First-principles data

1. Zn4TeSe2S (I-42m), holes: r2SCAN + SOC Seebeck coefficient (1e+18 cm⁻³ doping, 900 K) 675 μV K⁻¹, Seebeck coefficient (1e+19 cm⁻³ doping, 900 K) 477 μV K⁻¹, Seebeck coefficient (1e+20 cm⁻³ doping, 900 K) 286 μV K⁻¹, Seebeck coefficient (1e+21 cm⁻³ doping, 900 K) 129 μV K⁻¹
2. YBi₃S₆ (P2₁/m): r2SCAN+rVV10 and r2SCAN effective longitudinal optical phonon frequency 28 meV
3. MgMnO(PO4) (Cc), at 600 K: r2SCAN+U lattice contribution to the thermal conductivity parallel to a 2.3 W m-1 K-1, κph ∥ b 2.5 W m-1 K-1, LTC along the c-axis 2.6 W m-1 K-1
4. Li6CoO4 (P42/nmc): r2SCAN+U (remark: without LO-TO splitting) highest Γ-point phonon frequency 696 1/cm
5. SrZrSi₂O₇ (C2): r2SCAN (remark: without LO-TO splitting) highest Γ-point phonon frequency 979 1/cm
6. titanium disulfate (R3): r2SCAN (remark: signs depend on the cell's orientation) piezo coefficient d11 2.8 pC/N, piezo coefficient d14 -6.2 pC/N, piezo coefficient d15 2.5 pC/N, piezo coefficient d22 -2.8 pC/N, piezo coefficient d31 -2.8 pC/N, piezo coefficient d33 5.2 pC/N
7. Sr₃ZnPtO₆ (R-3c): r2SCAN mean vibrational wavenumber of the Sr sublattice 147 1/cm, mean vibrational wavenumber of the Zn sublattice 154 1/cm, mean vibrational wavenumber of the Pt sublattice 201 1/cm, mean vibrational wavenumber of the O sublattice 390 1/cm
8. BaCaAg₂As₂ (P-3m1): r2SCAN and r2SCAN+rVV10 high-frequency relative permittivity 13.7, ε_ionic 21.5, refractive index 3.71, optical anisotropy Δn 0.760, below-gap reflectance 0.331, electronic polarisability 28.3 Å³ per formula unit